DFT results

Compound & Symmetry & Functional & Result & observed \\
\hline
K2CuPdF6 & I4/mmm & r2SCAN+U & average Bader charge of K 0.91 e; average Bader charge of Cu 1.41 e; average Bader charge of Pd 1.30 e; average Bader charge of F -0.75 e & - \\
Sc2Fe & I4/mmm & r²SCAN & site-averaged Fe spin moment ms in atom-centred spheres 0.36 Bohr magnetons & - \\
Ba3P6O6N8 & P-3 & r²SCAN & slope of Eg versus pressure 27.0 meV/GPa; theoretical volume deformation potential of the band gap aV -2.50 eV; theoretical slope of the minimum direct gap vs. ln(V/V0) -4.02 eV; modulus of hydrostatic compression 92.5 GPa & - \\
BaMgGe & P6_3/mmc & r²SCAN & energy offset between the first and second valence bands 0.00 eV & - \\
YCu5Au7 & Imm2 & r²SCAN & principal EFG component Vzz at the Y site -0.98 ×10²¹ V/m²; yttrium electric field gradient (EFG) asymmetry parameter 0.52 & - \\
KGaCr2O8 & C2/m & r²SCAN & bulk-to-shear modulus ratio 1.57; vl 4.45 km/s; transverse elastic wave velocity vt 2.61 km/s; average sound velocity 2.89 km/s; Debye temp. 351 K; glass limit of κ_lat 0.89 W m⁻¹ K⁻¹ & - \\
MnCrGeF6 & Cc & r2SCAN+U & closest Ge–F contact distance 1.89 Å; closest Cr–F contact distance 1.94 Å; closest Mn–F contact distance 2.02 Å & - \\
C16H14Br2N2 & P21/c & r2SCAN+rVV10 & ΔHf 0.02 eV atom⁻¹ & - \\
CaMgPt4 & F-43m & r²SCAN & V/N 17.9 Å³ per atom & - \\
Y4GaSn & C2/c & r²SCAN & occupation n_4d per Y atom 2.0; EF-referenced center of mass of the occupied Y 4d partial DOS -1.43 eV; occupation n_4s per Ga atom 1.1; EF-referenced center of mass of the occupied Ga 4s partial DOS -6.25 eV; occupation n_4p per Ga atom 2.5; EF-referenced center of mass of the occupied Ga 4p partial DOS -1.73 eV & - \\
Chevrel-phase SmMo6S8 & - & r²SCAN & average Bader charge of Sm 2.00 e; average Bader charge of Mo 0.98 e; average Bader charge of S -0.99 e & - \\
BaPdZn6 & P4/mmm & r²SCAN & reflectivity for light of wavelength 450 nm 68 %; reflectivity for light of wavelength 550 nm 72 %; reflectivity for light of wavelength 633 nm 76 %; reflectivity for light of wavelength 650 nm 76 % & - \\
RaPb3O4 & P-62c & r²SCAN & electron effective mass m* 0.38 mₑ & - \\
Rh2Zn & Cm & r²SCAN & ΔHf -0.21 eV atom⁻¹ & - \\
Hf4RhIr3 & I4/mmm & r²SCAN & ΔHf -0.95 eV atom⁻¹ & - \\
Cr2NiB2 & P4/mbm & HSE & theoretical band-gap energy 0.00 eV & - \\
SbOF3 & Immm & r2SCAN+rVV10 & CB effective mass mn* within the layers 0.44 mₑ; electron DOS mass mde 0.56 mₑ; effective density of states at the conduction band edge at 300 K 1.1e+19 per cm³; hole effective mass 5.6 mₑ; in-plane hole effective mass 3.8 mₑ; hole density-of-states effective mass 24 mₑ & - \\
Pt4Ag7 & Cm & r²SCAN & theoretical band-gap energy 0.00 eV & - \\
Nb5B2S2 & Cmce & r²SCAN & mean interband ε″ (800–2500 nm) 45 & - \\
Pu3O4Te & P4/mmm & r²SCAN & D(EF) with spin-orbit interaction 0.59 per eV per atom & - \\
VMo2Si6 & C222 & r²SCAN & DOS(EF) 0.25 per eV per atom & - \\
KAlSe2 & C2/c & HSE & theoretical lowest direct bandgap 3.81 eV; theoretical SOC-corrected band gap 3.76 eV & - \\
C6H6MnN4S2 & P2_1/c & r2SCAN+rVV10 & hole density-of-states effective mass 13 mₑ; 300 K effective density of valence-band states NV 1.2e+21 per cm³; E(VB) − E(VB−1) in the spin channel of the valence-band maximum 0.00 eV & - \\
La3Mg3Pd2In & P-62m & r²SCAN & principal EFG component Vzz at the La site -10.2 ×10²¹ V/m²; lanthanum electric field gradient (EFG) asymmetry parameter 0.49; magnitude of CQ(La) 50.8 MHz; highest-frequency La NQR line 10.6 MHz; principal EFG component Vzz at the Mg site -0.16 ×10²¹ V/m²; magnesium electric field gradient (EFG) asymmetry parameter 0.69 & - \\
silver aluminate & I-42d & HSE & theoretical lowest direct bandgap 2.64 eV; theoretical SOC-corrected band gap 2.28 eV & AgAlO2 (orthorhombic β, Pna21): band gap 2.95 eV \\
Mg2Au2Sb & P4/mbm & r²SCAN & average Bader volume of Mg 6.1 Å³; average Bader volume of Au 29.1 Å³; average Bader volume of Sb 28.4 Å³ & - \\
Ti6C4P & Cmcm & r²SCAN & ρλ product along the least favorable axis 74.9 ×10⁻¹⁶ Ω m² & - \\
Rb2MnSc2Se6 & C2/m & r2SCAN+rVV10 & ΔHf -1.51 eV atom⁻¹ & - \\
SrIrPdGa2 & I-4m2 & r²SCAN & imaginary dielectric function ε2 (interband only) at 0.5 eV 46; imaginary dielectric function ε2 (interband only) at 0.75 eV 35; imaginary dielectric function ε2 (interband only) at 1 eV 27; imaginary dielectric function ε2 (interband only) at 1.25 eV 21; imaginary dielectric function ε2 (interband only) at 1.5 eV 21; imaginary dielectric function ε2 (interband only) at 2 eV 21 & - \\
YAu2Bi & Fm-3m & r²SCAN & ε1 at 633 nm -8.7; absorptive part ε2 of the complex permittivity for 633 nm light 22 & - \\
YNi4Si & Cmmm & r²SCAN & intraband plasma frequency 4.42 eV; RMS Fermi velocity 4.16 ×10⁵ m/s; bulk resistivity × electron mean free path 11.3 ×10⁻¹⁶ Ω m²; smallest principal plasma frequency 3.85 eV; ħω_p (max) 5.05 eV; ρ × λ (best axis) 9.63 ×10⁻¹⁶ Ω m² & - \\
BaTmAuTe3 & Cmcm & r2SCAN+rVV10 shifted to the HSE06 gap & real part of the refractive index for E ∥ a at 589 nm 3.38; nb(589 nm) 3.40; refractive index at 589 nm for light polarized along c 3.53 & - \\